Simulation summary

## wurtzite zinc oxide (P6$_3$mc), point defect V$_\text{O}$, net spin 1 μB at charge +1 and 0 μB at charge 0
DD-r2SCAN results
remark: one charge is never the lowest (negative U); such values missed their lab check
relaxation energy in charge state +1, from the equilibrium geometry of charge state 0: 1.20 eV
dimensionless Huang–Rhys coupling constant S for the defect relaxing in charge state +1 from its charge 0 geometry: 71
accepting-mode phonon energy ħΩ for charge state +1, along the +1/0 configuration coordinate: 14 meV
relaxation energy in charge state 0, from the equilibrium geometry of charge state +1: 1.15 eV
dimensionless Huang–Rhys coupling constant S for the defect relaxing in charge state 0 from its charge +1 geometry: 51
accepting-mode phonon energy ħΩ for charge state 0, along the +1/0 configuration coordinate: 19 meV

## α-alumina, point defect C$_\text{Al}$, charge -1, C3 symmetry, atom: the defect's C, with 3 O and 1 Al as neighbours
r²SCAN results
remark: further local modes may be missing
highest single-atom vibrational wavenumber with all other atoms frozen: 875 cm⁻¹
ν̃_E (intermediate-stiffness axis, all other atoms fixed): 720 cm⁻¹
single-atom vibrational frequency in the softest direction with all other atoms frozen: 717 cm⁻¹

## cyclo[C(CH$_2$CH$_3$)(SiH$_2$)CHCHCHCH]* on Si-terminated IrSi(011) (lattice axes b < a < c)
rev-vdW-DF2 results
q$_{Bader}$(ads): -0.66 e
ΔΦ upon adsorption (1 adsorbate per 1.57 nm²): -0.56 eV
top harmonic vibrational frequency of the adsorbed species: 3102 cm⁻¹

## niobium film strained to the in-plane lattice constant of bare, titanium-terminated TiN(111)
PBEsol results
remark: the same calculation in r2SCAN+rVV10 missed its lab check on wetting; the slab's magnetism may be an artefact
energy per atom to add ML 1, referenced to strain-free bulk metal (negative if wetting): 0.24 eV
formation energy per atom of monolayer 2 relative to the unstrained bulk metal: 0.02 eV
formation energy per atom of monolayer 3 relative to the unstrained bulk metal: 0.09 eV
change in surface free energy from the first ML at 0 K, with the metal chemical potential set to the bulk metal: 0.50 J/m^2